Simulation summary

formula, symmetry, system, functional, remark, result
Ti4W2NbMoSi8, Amm2, -, LAK, -, average DOS within approximately ±0.4 eV of the Fermi level 0.388 states/eV per atom
In4GaBi5, I-4m2, "(100) slab, t_film = 7.2 Å", WC, -, CBM depth below vacuum 4.02 eV
NbWS2Te2, P3m1, "I-for-Te substitution (ITe) (next to 3 W), substitution level 1/8", PBE+D3(BJ), -, unit-cell parameter a 3.395 Å; unit-cell parameter c 12.76 Å; atomic volume change ΔΩ/Ω_0 -0.775 %
Ga2TeSe, P3m1, "ultrathin sheet, 1L", PBE+D3, doubtful, ionization potential (IP) 5.49 eV
Ba2MnO3, C2/c, "neutral Mn vacancy defect (VMn), 24-atom supercell, referenced to the pure elements", GGA-PBE, not the ground state; doubtful, ΔE_f 0.22 eV
HfTiNO, R3m, -, DFT-LDA, -, average DOS within approximately ±0.4 eV of the Fermi level 0.411 states/eV per atom
In5P3Sb2, R3m, "Si substituting for Sb (site 2 of 2), 25% Si", GGA-PBEsol, -, calculated energy gap between occupied and unoccupied states 0.000 eV
GeP, C2/m, "sheet, 1 layer", PBE+D3(BJ), doubtful: the result may owe much to the strain of another method's geometry, CBM depth below vacuum 4.13 eV
Nb2WMo, Cmm2, "(010) surface, 4.6 Å film", GGA-PBE, -, ⟨d_NN⟩ 2.647 Å; film thickness measured between the outermost atomic centers 2.334 Å; separation of the closest pair of atoms 2.506 Å
Si5GeN8, Pm, -, SCAN, -, calculated largest eigenvalue gap in the neighborhood of the Fermi level 4.664 eV; calculated energy gap between occupied and unoccupied states 4.664 eV
BaSrTi2O6, P4/mmm, -, GGA-PBEsol, -, unit-cell parameter a 3.942 Å; unit-cell parameter c 7.878 Å; crystallographic density D_x 5.653 g/cm³; ⟨d_NN⟩ 2.122 Å; average distance between Sr and its 12 nearest neighbours 2.757 Å
Pb2SSe, C2/m, "(010) slab, t_film = 8.4 Å", GGA-PBEsol, doubtful: it includes the strain energy of another functional's geometry, surface energy σ 0.45 J m⁻²
fluorite CdF2, -, "neutral Cd vacancy defect (VCd), Cd-rich case, periodic cell with 24 atoms", GGA-PBE, -, ΔE_f 7.97 eV
Cd2SeTe, R3m, "neutral Te vacancy, under -1.2% of biaxial strain in the (0001) plane ({111} on the underlying cubic axes), 28-atom cell, from the pure elements", PBE+D3, doubtful: it includes the strain energy of another functional's geometry, ΔE_f 2.03 eV
BaSrSi4, C2221, "(110) slab, t_film = 20.0 Å", r2SCAN meta-GGA, -, surface energy σ 0.89 J m⁻²
InGaSb2, P3m1, "(11-20) surface, 6.7 Å film", GGA-PBEsol, -, CBM depth below vacuum 4.45 eV
Mg3TeSe2, Cmc21, -, DFT-LDA, -, hole eff. mass (directional harmonic avg.) 0.483 m_0; ΔH_mix relative to MgTe (P63mc) and MgSe (P63mc) 6.340 meV/atom
spinel Ni2GeO4, -, "neutral Ni vacancy defect (VNi), 28-atom simulation cell", GGA-PBEsol, -, M_tot per cell 12.04 Bohr magnetons; largest on-site spin moment 1.483 Bohr magnetons
NbWSe2Te2, P3m1, "As substituting for Se (next to 3 Nb), 1 in 8", PBE+D3(BJ), -, average DOS within approximately ±0.4 eV of the Fermi level 0.477 states/eV per atom
HfSnSe4, P2/m, "ultrathin sheet, thickness of 3 layers", rev-vdW-DF2, -, work function Φ 6.03 eV
ZrWSi, P-62m, -, PET-OMat-S (machine-learned potential), -, V/N 16.9 Å³/atom
TaPbS2, P63/mmc, "Ga-for-Pb substitution (GaPb), x_Ga = 12.5%", r2SCAN meta-GGA, doubtful, average DOS within approximately ±0.4 eV of the Fermi level 0.319 states/eV per atom
SbPbAsO6, P312, -, MACE-MPA-0 (machine-learned potential), -, elastic constant C44 35.89 GPa; ν (Hill average) 0.294; longitudinal sound speed in the polycrystalline material 5.007 km/s; transverse elastic wave velocity in the polycrystal 2.703 km/s; θ_D^el 370.3 K
Mg2ZnO3, Immm, "neutral Zn vacancy, 30-atom cell", GGA-PBE, -, M_tot per cell 1.974 Bohr magnetons; largest on-site spin moment 0.161 Bohr magnetons